DFT results

A (10-10) film of TaMo3N4 (about 7 Å thick) was studied in PBEsol, where its work function Φ equals 4.63 eV.
A (11-20)-oriented film of Sc2Al (~7 Å thick, outermost Sc replaced by Zr) was studied in PBE, where its DOS within ~0.2 eV of EF equals 1.464 states/eV per atom.
In experiments on bulk SiC (β (cubic, 3C), F-43m), the band gap is 2.3 eV. Within PBEsol+D3, the (110) surface of 3C-SiC in F-43m (6.2 Å film, hydrogen-capped) is found to have a computed band gap of 2.32 eV.
Within HSE06@PBE, a sheet of Re3S4Cl in P-1 (2 layers) is found to have a computed band gap of 2.10 eV.
Within PBEsol, a Pb_Sc center (site 1 of 2) in ordered ScGa0.5Al0.5O3 in R3 (1/8 substitution) is found to have a net spin magnetic moment per cell of 0.998 Bohr magnetons and a maximum local spin moment of 0.240 Bohr magnetons.
Within PBEsol, Zn4Te2SeS in P-42m is found to have a hole eff. mass (directional harmonic avg.) of 0.208 m_e, a G_Hill of 27.19 GPa, a polycrystalline Young's modulus (Hill) of 70.77 GPa, a maximum zone-centre vibrational frequency of the computational cell of 268.6 cm^-1, a ΔE_mix vs. P-43m Zn4Te3Se and P-43m Zn4SeS3 of 30.58 meV per atom and a ν_VRH of 0.301.
LaY3O6 in P3m1 was studied in SevenNet-0 (machine-learned potential), where its cell volume per atom equals 14.6 A^3/atom.
A 2D slab of ordered Sn0.5Ge0.5Se0.5Te0.5 in Pm (thickness 1 layer) was studied in rev-vdW-DF2, where its cleavage energy Ecl equals 0.40 J/m^2.